DFT results

Formula, Space group, Case, Method, Remark, Result
copper monosulfide, P42/mmc, at 10 GPa, LDA, -, lowest ω_opt(Γ) (< 0 if imaginary) 121.2 cm⁻¹
SnGe3, P-3m1, +1.5% biaxial strain in the (0001) plane, PET-OMAD-S (machine-learned potential), -, lowest ω_opt(Γ) (< 0 if imaginary) 30.35 cm⁻¹
tin carbide, P63mc, -, PET-OMAD-S (machine-learned potential), -, lowest ω_opt(Γ) (< 0 if imaginary) 49.70 cm⁻¹
GeBiSbSe4, I-4m2, -, PET-OMat-S (machine-learned potential), -, lowest ω_opt(Γ) (< 0 if imaginary) -118.6 cm⁻¹
CdHgS2, P-4m2, -, GGA-PBE, -, lowest ω_opt(Γ) (< 0 if imaginary) 33.04 cm⁻¹
SbVC2, P63mc, -, PET-OMat-S (machine-learned potential), -, lowest ω_opt(Γ) (< 0 if imaginary) 52.62 cm⁻¹
LiBPbO4, I-4, -, r²SCAN, -, lowest ω_opt(Γ) (< 0 if imaginary) 165.7 cm⁻¹; average high-frequency dielectric constant 4.175; long-wavelength index of refraction (isotropic average) 2.043; signed birefringence (nε − nω) 0.078
SrPd2Ga2, I4/mmm, -, GGA-PBE, -, lowest ω_opt(Γ) (< 0 if imaginary) 62.20 cm⁻¹
selenium, P3121, -3% biaxial strain in the (0001) plane, PBEsol+D3(BJ), -, lowest ω_opt(Γ) (< 0 if imaginary) 134.7 cm⁻¹
Fe5Co3Ni2, Cmmm, -, MACE-MPA-0 (machine-learned potential), doubtful: it relaxed to a cell whose proportions differ from the given one's by over 8%, lowest ω_opt(Γ) (< 0 if imaginary) 14.86 cm⁻¹
HgZnS2, P63mc, +0.8% uniaxial strain along [11-20], r²SCAN, -, lowest ω_opt(Γ) (< 0 if imaginary) 23.44 cm⁻¹
tellurium, P3121, -, rSCAN, -, lowest ω_opt(Γ) (< 0 if imaginary) 82.56 cm⁻¹
BaAg2ZrTe4, Cmm2, -, GGA-PBE, -, lowest ω_opt(Γ) (< 0 if imaginary) 21.54 cm⁻¹
LiMgPdSn, F-43m, -, vdW-DF-cx, -, lowest ω_opt(Γ) (< 0 if imaginary) 125.3 cm⁻¹
In3GaO6, R3, -, GGA-PBE, -, lowest ω_opt(Γ) (< 0 if imaginary) 120.6 cm⁻¹
SrHCl, P4/nmm, -, GGA-PBE, -, lowest ω_opt(Γ) (< 0 if imaginary) 96.18 cm⁻¹; average high-frequency dielectric constant 3.511; long-wavelength index of refraction (isotropic average) 1.874; signed birefringence (nε − nω) -0.005